{"formula": "Ni3Sn2", "sg": "Pnma", "case": "(001) surface, 8.2 Å film", "xc": "DFT-PBE", "nearest-neighbor distance averaged over all atoms [angstrom]": 2.532, "z_max − z_min of the slab's atomic positions [angstrom]": 6.643, "min. internuclear distance [angstrom]": 2.424}
{"formula": "RbC8", "sg": "P6/mmm", "case": "(10-10) surface, 8.6 Å film", "xc": "DFT-PBE", "nearest-neighbor distance averaged over all atoms [angstrom]": 1.612, "z_max − z_min of the slab's atomic positions [angstrom]": 9.117, "min. internuclear distance [angstrom]": 1.429}
{"formula": "Ga2Al3As4Sb", "sg": "R3m", "case": "(11-20) surface, 6.2 Å film", "xc": "DFT-PBE", "nearest-neighbor distance averaged over all atoms [angstrom]": 2.498, "z_max − z_min of the slab's atomic positions [angstrom]": 4.998, "min. internuclear distance [angstrom]": 2.452}
{"formula": "ordered Hf0.5Zr0.5C", "sg": "R-3m", "case": "(10-10) face, 4.7 Å film", "xc": "DFT-PBEsol", "nearest-neighbor distance averaged over all atoms [angstrom]": 2.149, "z_max − z_min of the slab's atomic positions [angstrom]": 3.508, "min. internuclear distance [angstrom]": 2.129}